Calculated properties

- BiSbSe3 [R3m, No. 160]: SevenNet-l3i5+D3(BJ) (machine-learned potential) C44 23.92 GPa, Poisson's ratio (Hill) 0.301